Calculated properties

Compound & Theory & Remark & Result \\
\hline
F-43m LuNiSb(110) on Pn-3m Cu2O(110) & r2SCAN+rVV10 with HSE06 band edges & - & valence band lineup (LuNiSb measured from Cu2O) 1.57 eV; conduction band lineup (LuNiSb measured from Cu2O) -0.0373 eV \\
TiO2 (112) (I41/amd) deposited on cubic TlBr (100) & r2SCAN+rVV10 with HSE06 band edges & - & valence band lineup (TiO2 measured from TlBr) -3.19 eV; conduction band lineup (TiO2 measured from TlBr) -1.45 eV \\
monoclinic BaBiO3 (010) deposited on orthorhombic Zn2SnO4 (100) [spinel (110)] & r2SCAN+rVV10 with HSE06 band edges & - & valence band lineup (BaBiO3 measured from Zn2SnO4) 1.15 eV; conduction band lineup (BaBiO3 measured from Zn2SnO4) -1.08 eV \\
P-3m1 CaZn2As2(10-11) on Pm-3m BaSnO3(110) & r2SCAN+rVV10 with HSE06 band edges & - & valence band lineup (CaZn2As2 measured from BaSnO3) 3.18 eV; conduction band lineup (CaZn2As2 measured from BaSnO3) 1.81 eV \\
I4/mmm Sm2O2Te(101) on Fd-3m Si(111) & r2SCAN+rVV10 with HSE06 band edges & 4f levels left out & valence band lineup (Sm2O2Te measured from Si) -0.160 eV; conduction band lineup (Sm2O2Te measured from Si) 0.750 eV \\
cubic AlP (110) deposited on perovskite NdScO3 (100) & r2SCAN+rVV10 with HSE06 band edges & 4f levels left out & valence band lineup (AlP measured from NdScO3) 2.29 eV; conduction band lineup (AlP measured from NdScO3) -1.57 eV \\
orthorhombic Bi2TeO6 (010) deposited on cubic AlP (110), lattice match 2 & r2SCAN+rVV10 with HSE06 band edges & - & valence band lineup (Bi2TeO6 measured from AlP) -1.43 eV; conduction band lineup (Bi2TeO6 measured from AlP) -0.733 eV \\
cubic GaAs (110) deposited on cubic AgCl (100) & r2SCAN+rVV10 with HSE06 band edges & - & valence band lineup (GaAs measured from AgCl) 1.70 eV; conduction band lineup (GaAs measured from AgCl) 0.650 eV \\
cubic MgAl2O4 (100) deposited on tetragonal BaMoO4 (001) & r2SCAN+rVV10 with HSE06 band edges & - & valence band lineup (MgAl2O4 measured from BaMoO4) 0.557 eV; conduction band lineup (MgAl2O4 measured from BaMoO4) 2.30 eV \\
cubic RbCl (110) deposited on cubic Ge (110), lattice match 2 & r2SCAN+rVV10 with HSE06 band edges & - & valence band lineup (RbCl measured from Ge) -4.51 eV; conduction band lineup (RbCl measured from Ge) 1.11 eV \\
tetragonal BaMoO4 (001) deposited on tetragonal AlInP2 (112) [zincblende (110)], lattice match 3 & r2SCAN+rVV10 with HSE06 band edges & - & valence band lineup (BaMoO4 measured from AlInP2) -3.89 eV; conduction band lineup (BaMoO4 measured from AlInP2) -0.553 eV \\
P4/nmm LaCuOSe(100) on I-42d CuBSe2(110) & r2SCAN+rVV10 with HSE06 band edges & - & valence band lineup (LaCuOSe measured from CuBSe2) 0.783 eV; conduction band lineup (LaCuOSe measured from CuBSe2) 1.06 eV \\
monoclinic HfZrO4 (001) [ferroelectric hafnia (100)] deposited on rhombohedral CdCN2 (01-12) & r2SCAN+rVV10 with HSE06 band edges & - & valence band lineup (HfZrO4 measured from CdCN2) -1.51 eV; conduction band lineup (HfZrO4 measured from CdCN2) 0.610 eV \\
I4/mmm Rb2CaH4(001) on I-42d CuGaS2(110) & r2SCAN+rVV10 with HSE06 band edges & - & valence band lineup (Rb2CaH4 measured from CuGaS2) -0.147 eV; conduction band lineup (Rb2CaH4 measured from CuGaS2) 2.10 eV \\
hexagonal Sr3GaN3 (0001) deposited on β-PbF2 (111) & r2SCAN+rVV10 with HSE06 band edges & - & valence band lineup (Sr3GaN3 measured from PbF2) 2.89 eV; conduction band lineup (Sr3GaN3 measured from PbF2) -1.12 eV \\
rhombohedral CrCl3 (0001) deposited on hexagonal WSe2 (0001) & r2SCAN+rVV10 with HSE06 band edges & - & valence band lineup (CrCl3 measured from WSe2) -3.15 eV; conduction band lineup (CrCl3 measured from WSe2) -0.651 eV \\
tetragonal BaTiO3 (110) deposited on cubic Si (110), lattice match 2 & r2SCAN+rVV10 with HSE06 band edges & - & valence band lineup (BaTiO3 measured from Si) -2.86 eV; conduction band lineup (BaTiO3 measured from Si) -0.696 eV \\
orthorhombic CaSc2O4 (001) deposited on cubic MgSe2 (100) & r2SCAN+rVV10 with HSE06 band edges & - & valence band lineup (CaSc2O4 measured from MgSe2) -1.90 eV; conduction band lineup (CaSc2O4 measured from MgSe2) 0.632 eV \\
P63/mmc Na3As(0001) on Pm-3m BaSnO3(100) & r2SCAN+rVV10 with HSE06 band edges & - & valence band lineup (Na3As measured from BaSnO3) 2.46 eV; conduction band lineup (Na3As measured from BaSnO3) 0.597 eV \\
Pnma BaCl2(001) on P3221 SiO2(10-10) & r2SCAN+rVV10 with HSE06 band edges & - & valence band lineup (BaCl2 measured from SiO2) 1.06 eV; conduction band lineup (BaCl2 measured from SiO2) -0.558 eV \\
orthorhombic Sr2Nb2O7 (010) deposited on cubic AlP (110) & r2SCAN+rVV10 with HSE06 band edges & - & valence band lineup (Sr2Nb2O7 measured from AlP) -3.31 eV; conduction band lineup (Sr2Nb2O7 measured from AlP) -1.52 eV \\
tetragonal K2PdCl4 (100) deposited on cubic GaAs (111)A, lattice match 2 & r2SCAN+rVV10 with HSE06 band edges & - & valence band lineup (K2PdCl4 measured from GaAs) -2.38 eV; conduction band lineup (K2PdCl4 measured from GaAs) -0.641 eV \\
Cmcm Ca3VN3(001) on F-43m GaP(110) & r2SCAN+rVV10 with HSE06 band edges & - & valence band lineup (Ca3VN3 measured from GaP) 0.00481 eV; conduction band lineup (Ca3VN3 measured from GaP) -0.300 eV \\
P-4m2 Ga2AsP(100) [zincblende (110)] on I4/mmm Ba2ZnN2(101) & r2SCAN+rVV10 with HSE06 band edges & - & valence band lineup (Ga2AsP measured from Ba2ZnN2) -0.683 eV; conduction band lineup (Ga2AsP measured from Ba2ZnN2) -0.107 eV \\
tetragonal AgAuF4 (100) deposited on rock-salt KH (100) & r2SCAN+rVV10 with HSE06 band edges & - & valence band lineup (AgAuF4 measured from KH) -0.678 eV; conduction band lineup (AgAuF4 measured from KH) -2.88 eV \\
cubic BAs (111)B deposited on rhombohedral NaYS2 (0001) & r2SCAN+rVV10 with HSE06 band edges & - & valence band lineup (BAs measured from NaYS2) 1.37 eV; conduction band lineup (BAs measured from NaYS2) -0.0526 eV \\
cubic SiC2N4 (100) deposited on tetragonal AlGaAs2 (100) [zincblende (110)], lattice match 3 & r2SCAN+rVV10 with HSE06 band edges & - & valence band lineup (SiC2N4 measured from AlGaAs2) -1.83 eV; conduction band lineup (SiC2N4 measured from AlGaAs2) 1.99 eV \\
trigonal MgI2 (0001) deposited on hexagonal MoTe2 (0001) & r2SCAN+rVV10 with HSE06 band edges & - & valence band lineup (MgI2 measured from MoTe2) -1.60 eV; conduction band lineup (MgI2 measured from MoTe2) 1.33 eV \\
cubic PrN (100) deposited on cubic Lu2O3 (100) & r2SCAN+rVV10 with HSE06 band edges & 4f levels left out & valence band lineup (PrN measured from Lu2O3) 2.59 eV; conduction band lineup (PrN measured from Lu2O3) -2.71 eV \\
cubic ScF3 (110) deposited on trigonal SiO2 (01-11) & r2SCAN+rVV10 with HSE06 band edges & - & valence band lineup (ScF3 measured from SiO2) -2.09 eV; conduction band lineup (ScF3 measured from SiO2) -1.17 eV \\
Cmcm YBO3(100) on P42/mnm MgH2(110) & r2SCAN+rVV10 with HSE06 band edges & - & valence band lineup (YBO3 measured from MgH2) -1.93 eV; conduction band lineup (YBO3 measured from MgH2) 0.308 eV \\
monoclinic Pb2O3 (10-1) deposited on cubic InP (110) & r2SCAN+rVV10 with HSE06 band edges & - & valence band lineup (Pb2O3 measured from InP) -0.466 eV; conduction band lineup (Pb2O3 measured from InP) 0.140 eV \\